Computed values

Task: estimate the r2SCAN result for Sr₄CaRu₃O₁₂ (Im3̄m).
Answer: volume 13 Å³/atom

Q: What does r²SCAN+U give for CoPtAsO₆ (P3̄1c)?
A: The volume is 10 Å³/atom.

Q: What does r2SCAN give for Sc₆MgAl₂ (P4₂/mnm)?
A: The volume is 22 Å³/atom.

Q: What does r²SCAN+rVV10 give for Y₄GeTe₃ (Cmmm)?
A: The volume is 28 Å³/atom.